{"formula": "BaPd5Sn3", "sg": "Cmcm, #63", "xc": "r2SCAN meta-GGA", "absorption of a small sphere in water (400 to 700 nm) [μm²/μm³]": 25, "absorption of a small sphere in water (700 to 1350 nm) [μm²/μm³]": 5.4}
{"formula": "Cs3Na2Br5", "sg": "Immm, #71", "xc": "r2SCAN+rVV10 shifted to the HSE06 gap", "onset of direct absorption at 1 per μm [eV]": 5.50, "calculated onset above band gap [eV]": 0.12, "onset of direct absorption at 10 per μm [eV]": 6.33, "direct absorption at 589 nm [per μm]": 0.00, "efficiency of an ideal solar cell 0.5 μm thick by direct absorption [%]": 0.0}
{"formula": "NiPt6Zn", "sg": "P4/mmm", "xc": "r2SCAN meta-GGA", "sizes of spin moments (with spin-orbit coupling, Ni) [μB]": 1.01}
{"formula": "Nb2Fe3Ru", "sg": "P63/mmc", "xc": "r2SCAN meta-GGA", "log moment slope with log volume": 1.46, "hydrostatic bulk modulus [GPa]": 185}
{"formula": "Ac2Ga2S", "sg": "R-3m, #166", "xc": "r2SCAN+rVV10", "states at Fermi level with spin-orbit coupling [per eV per atom]": 0.36}
{"formula": "La3Mg4", "sg": "I4/mmm, #139", "xc": "r2SCAN meta-GGA", "states at the Fermi level [per eV per atom]": 0.94}
{"formula": "CrTiAsO6", "sg": "P-31c, #163", "xc": "HSE06 hybrid DFT", "calculated band gap [eV]": 3.84}
{"formula": "Pd6Au2Bi", "sg": "C2/m", "xc": "r2SCAN meta-GGA", "resistivity times mean free path along worst axis [×10⁻¹⁶ Ω m²]": 20.6}
{"formula": "Na4ScSbO6", "sg": "C2", "xc": "r2SCAN meta-GGA", "energy above hull [meV/atom]": 0.0, "cohesive energy [eV/atom]": 4.60, "density [g/cm³]": 4.14, "formation energy with spin-orbit coupling [eV/atom]": -2.270}
{"formula": "HfRuRhGa", "sg": "F-43m", "xc": "r2SCAN meta-GGA", "calculated band gap with spin-orbit coupling [eV]": 0.00}
{"formula": "AcCuPu2N4", "sg": "Cmcm, #63", "xc": "r2SCAN meta-GGA", "nearest neighbours (Cu–N) [Å]": 1.99, "nearest neighbours (Pu–N) [Å]": 2.26, "nearest neighbours (Ac–N) [Å]": 2.61}
{"formula": "Ti2Ni9As", "sg": "P4/mmm, #123", "xc": "r2SCAN meta-GGA", "quadrupole coupling size (As) [MHz]": 22.1, "highest NQR line (As) [MHz]": 11.1}
{"formula": "RbNiPO4", "sg": "R-3, #148", "xc": "r2SCAN+U shifted to the HSE06 gap", "refractive index at long wavelengths": 1.64, "electronic permittivity": 2.68, "refractive index at 589 nm": 1.65, "birefringence at long wavelengths": 0.007, "birefringence at 589 nm": 0.008, "Abbe number": 57}
{"formula": "RbTiSnCl6", "sg": "C2", "xc": "r2SCAN+U+rVV10", "calculated least direct gap [eV]": 1.82, "calculated band gap with spin-orbit coupling [eV]": 1.77}
{"formula": "NiMnSnTe3", "sg": "Cmcm, #63", "xc": "r2SCAN+rVV10", "states at Fermi level with spin-orbit coupling [per eV per atom]": 0.35}
{"formula": "SrZn2Br6", "sg": "C2/c, #15", "xc": "r2SCAN+rVV10", "mean Bader charge (Sr) [e]": 1.60, "mean Bader charge (Zn) [e]": 1.04, "mean Bader charge (Br) [e]": -0.61}